Calculated properties

Calculations on Ag1 Au1 K2 S4 Zr1 [C222] with GGA-PBEsol yield a mean atomic volume of 25.1 Å³ per atom.